Calculated properties

Q: What does HSE give for tetragonal NaBa₂Cr₄P₄ (space group I4mm)?
A: The theoretical band gap is 0.00 eV.

Task: estimate the HSE result for rhombohedral CaZnHf₂O₆ (space group R3̄).
Answer: theoretical band gap 6.02 eV

Q: What does HSE give for triclinic NaPb₁₄GdTe₂₄ (space group P1)?
A: The theoretical band gap is 0.86 eV.

Q: What does HSE give for MgBe3Te4 (space group Pmn21)?
A: The theoretical band gap is 3.03 eV.

Task: estimate the HSE result for monoclinic Mg₆Hf₉N₁₆ (space group C2/m).
Answer: theoretical band gap 1.98 eV

Q: What does HSE give for AgBe2AlO4 (space group P-3m1)?
A: The theoretical band gap is 3.46 eV.

Q: What does an optimally tuned hybrid with spin-orbit coupling give for trigonal B₃AsP₂ (space group P3m1)?
A: The theoretical band gap is 1.65 eV.

Task: estimate the HSE result for LaMg2PN4 (space group I-42m).
Answer: theoretical band gap 3.77 eV